crystal & symmetry & system & functional & remark & result & lab value \\
\hline
MnCu$_{8}$ & I4/mmm & at the lattice parameters of MnPt$_{8}$ & HSEsol & - & density of states within about 0.2 eV of the Fermi level 0.293 states/eV per atom; spin polarisation near the Fermi level -5.40 %; largest spin moment on one atom 4.592 μB & - \\
NiIn & P63/mmc & - & PBEsol & - & volume 17.1 Å³/atom & - \\
Co2HfGa & P4/mmm & - & HSE06 & - & density of states within about 0.4 eV of the Fermi level 0.347 states/eV per atom; highest zone-centre vibration of the computed cell 245.6 cm⁻¹ & - \\
ZrSn2S6 & C2/m & - & r2SCAN+D3(BJ) & - & hole mass (harmonic mean over directions) 0.761 m_e; shear modulus (Hill average) 21.12 GPa; Young's modulus (Hill average) 52.72 GPa; Poisson's ratio (Hill average) 0.248 & - \\
Ru2IrSi3 & P4/mmm & - & r2SCAN & - & density of states within about 0.2 eV of the Fermi level 0.490 states/eV per atom & - \\
Li$_{2}$CuAs & F-43m & - & PET-OMat-S (machine-learned potential) & - & lowest optical phonon at the zone centre (negative if imaginary) 130.2 cm⁻¹ & - \\
TiMoRu3Ni3 & P4mm & - & HSE06 & - & calculated band gap 0.00 eV & - \\
TlGeSbCl$_{6}$ & P312 & - & HSE06 & - & energy of formation -0.88 eV/atom & - \\
CaCu2As2 & I4/mmm & - & SCAN & - & calculated band gap 0.00 eV & - \\
SrCaZnGa & F-43m & - & r2SCAN & - & energy of formation -0.32 eV/atom & - \\
Ba$_{2}$GaNbO$_{6}$ & Fm-3m & - & DD-r2SCANH & - & calculated smallest direct gap 5.573 eV & - \\
YRu & Pm-3m & - & PBEsol & - & density of states within about 0.2 eV of the Fermi level 0.894 states/eV per atom; mean Fermi velocity 5.428 10⁵ m/s; shear modulus (Hill average) 50.59 GPa; Young's modulus (Hill average) 133.6 GPa; elastic constant C11 219.5 GPa; elastic constant C12 76.47 GPa & - \\
tin(IV) sulfide & R-3m & - & rVV10 & - & calculated band gap 0.98 eV & SnS2 (P-3m1): band gap 2.28 eV (single crystal, 300 K, indirect, XPS and IPES) \\
monoclinic Nb6C5 & C2/m & - & PBEsol & without LO-TO splitting & top optical phonon 708 cm-1 & - \\
CsMg$_{4}$Sb$_{3}$ & P4/mmm & - & r2SCAN & - & density 3.820 g/cm³; mean distance to the nearest neighbour 3.003 Å; lattice constant a 4.739 Å; lattice constant c 11.53 Å; mean distance from the Sb site to its first shell of neighbours 2.903 Å & - \\
ScAl$_{3}$N$_{4}$ & Amm2 & uniaxial [010] strain of -0.8% & PET-OMAD-S (machine-learned potential) & - & volume 11.4 Å³/atom & - \\
CaCdAg$_{4}$S$_{4}$ & C2/m & - & HSE06 & - & calculated smallest direct gap 0.977 eV & - \\
NaAlSe$_{2}$ & R-3m & - & PBEsol+D3 & - & energy of formation -1.14 eV/atom & - \\
WAlS$_{4}$ & Cmmm & - & PET-OMAD-S (machine-learned potential) & - & volume 18.6 Å³/atom & - \\
HgMg3Te2Se2 & Cmm2 & - & LAK & - & mean electron mass 0.17 m_e & - \\
Bi$_{4}$SSe$_{5}$ & C2/m & - & r2SCAN+D3(BJ) & - & hole mass (harmonic mean over directions) 0.614 m_e & - \\
ferrous sulfide & P4/nmm & uniaxial [100] strain of +1% & LDA & without LO-TO splitting & top optical phonon 435 cm-1 & - \\
Ga$_{2}$SbN$_{2}$As & P3m1 & - & SOGGA & - & calculated band gap 0.00 eV & - \\
MnIrPtAl & F-43m & - & HSE06 & doubtful: the cell is unstable against strain in DFT & elastic constant C11 188.9 GPa; elastic constant C12 219.6 GPa; elastic constant C44 124.5 GPa & - \\